Calculated properties

the gas-phase dissociative ionization e⁻ + As(OH) → As⁺ + OH + 2 e⁻ by B2GP-PLYP-D3(BJ)//ωB97X-D3(BJ) (remark: not checked against measurements; an atom's spin-orbit lowering may be too small) → E_th (thermochemical, 0 K) 12.88 eV
amorphous In-Ga oxide (In:Ga = 3:1), In atom (bonded to 5 O and 1 H; to 6 O without the defect; 2.03 Å from the defect) at an O vacancy holding one H (charge +1; as H on metal; the missing O was bonded to 3 In and 1 Ga; nearest metals Ga at 1.7 Å, In at 2.2 Å, In at 2.5 Å, Ga at 3.3 Å and In at 3.4 Å) by DFT-r2SCAN (remark: such values missed their lab check, which had only other elements; a learned potential made the glass) → ¹¹⁵In nuclear quadrupole coupling constant (C_Q) 146 MHz, η (EFG) 0.63
otherwise hydrogen-terminated Si(001) 2x1 surface whose outermost substrate layer is Ge, reaction PHC(CH3)3* → PH2* + CH2C(CH3)2(g) (β-hydride elimination; the group's β H atom goes to the P atom that bore the alkyl) at the two atoms of one dimer (Ge-PHC(CH3)3 and Ge-H), 2.36 nm² cell by transition-state theory on RPBE//r2SCAN+rVV10 (remark: not checked against measurements; a lower path may exist) → log₁₀ of the first-order rate constant for barrier crossing at 400 °C, in s⁻¹ 0.1, log₁₀ of the first-order rate constant for barrier crossing at 600 °C, in s⁻¹ 3.4, log₁₀ of the first-order rate constant for barrier crossing at 800 °C, in s⁻¹ 5.5, log₁₀ of the first-order rate constant for barrier crossing at 1000 °C, in s⁻¹ 6.9
amorphous In-Ga-O with In:Ga = 1:1, O atom (neighbours Ga at 1.84 Å (which has 4 O), Ga at 1.86 Å (4 O), In at 2.17 Å (5 O)), defect-free, quenched sample 3 by LAK ΔSCF on r2SCAN geometries (remark: not checked against measurements; a learned potential made the glass) → O 1s XPS binding energy shift vs. the mean over O atoms in the defect-free film 0.18 eV